compound & system & theory & remark & ⟨ε^S⟩, static relative permittivity & out-of-plane static relative permittivity of the film, strain-clamped & direction-averaged optical permittivity & ε_a at fixed strain (static, long axis) & clamped static relative permittivity along b & ε_33^S (static, polar axis c) \\
\hline
orthorhombic (oIII, Pca2_1) Hf₀.₅Zr₀.₅O₂ with 1.56% of its oxygen sites left vacant without charge compensation & (111) film, 0% epitaxial strain, one Hf₁₆Zr₁₆O₆₃ SQS supercell & LDA & not checked against measurements & 22.8 & 23.0 & 5.56 & 20.3 & 25.0 & 23.1 \\